Computed values

- Nb6PtAu (Pm-3): DFT-r2SCAN mean Bader basin volume (Nb) 15.7 Å³, mean Bader basin volume (Pt) 23.2 Å³, mean Bader basin volume (Au) 22.8 Å³